DFT results

Within AM05, nordenskiöldine (CaB$_{2}$SnO$_{6}$) (at a pressure of 8 GPa) is found to have an electron band mass of 0.77 m_e. barium gallate (space group Cc, monoclinic) was studied in GGA-PBE, where its electron band mass equals 0.36 m_e. ScGa$_{2}$AlO$_{6}$ (space group Cm, monoclinic) was studied in r²SCAN, where its electron band mass equals 0.38 m_e. Hf2ZrS6 (space group R-3) (+0.75% biaxial strain in the (0001) plane) was studied in PBE+D3(BJ), where its electron band mass equals 0.61 m_e. ordered Zr$_{0.5}$Ti$_{0.5}$O$_{2}$ (space group P$\bar{4}$m2, tetragonal) (at a pressure of 5 GPa) was studied in GGA-PBE (remark: doubtful), where its electron band mass equals 1.01 m_e. Within GGA-PBE, cubic barium titanate (at a pressure of 4.5 GPa) is found to have an electron band mass of 0.59 m_e. In the lab, BaTiO3 (phase not stated) at ambient pressure shows an electron mass of 10 m_e (smallest effective mass, slightly oxygen-deficient). LaYNb$_{2}$O$_{8}$ (space group C2, monoclinic) was studied in DFT-LDA, where its electron band mass equals 1.28 m_e. A freestanding sheet of W$_{2}$Mo$_{2}$S$_{5}$Se$_{3}$ (uniaxially strained in-plane by +2.4%, normal to a shortest lattice vector) was studied in GFN1-xTB (tight binding), where its electron band mass equals 0.50 m_e. Within r²SCAN, a freestanding sheet of Sb$_{2}$AsPSe$_{8}$ is found to have an electron band mass of 0.22 m_e. Within GGA-PBEsol, 27R-silicon carbide (+3% (0001) biaxial strain, out-of-plane dimension fixed) is found to have an electron band mass of 0.38 m_e. Measurements on unstrained SiC (α, wurtzite, P63mc) find an electron mass of 0.6 m_e. In4AlSb5 (space group Imm2) (on the lattice of Ga4AlSb5) was studied in GGA-PBE, where its electron band mass equals 0.05 m_e. ordered Sc$_{0.5}$In$_{0.5}$N (space group Pmn2$_{1}$, orthorhombic) (+2.4% [001] uniaxial strain) was studied in DFT-LDA, where its electron band mass equals 0.36 m_e. rocksalt silver bromide (space group Fm$\bar{3}$m, cubic) (+1% (111) biaxial strain) was studied in r²SCAN, where its electron band mass equals 0.22 m_e. In the lab, unstrained AgBr (rocksalt, Fm-3m) shows an electron mass of 0.288 m_e (polaron mass, cyclotron resonance). zincblende zinc oxide (-1.5% (111) biaxial strain) was studied in DFT-LDA, where its electron band mass equals 0.13 m_e. When unstrained ZnO (P63mc) is measured, the electron mass is 0.27 m_e (mean value). Within r²SCAN, zinc pyroarsenate (space group C2/m, monoclinic) is found to have an electron band mass of 0.31 m_e. Ti2Si3C5 (space group R3m) (on the lattice of Zr2Si3C5) was studied in GGA-PBE, where its electron band mass equals 0.84 m_e.